Calculations on the (001) surface of NbRhPt3 (Cmcm) (3.9 Å film) with hybrid DFT (HSE06) (remark: doubtful: it includes the strain energy of another functional's geometry) yield a specific surface energy of 2.37 J m-2.